rock-salt AgI
functional: PBE+D3
compression modulus: 39 GPa
measured: bulk modulus 26 GPa (B1, 298 K, high-pressure phase, extrapolated to zero pressure, Birch-Murnaghan fit with K0' assumed 5.4, high-pressure X-ray diffraction)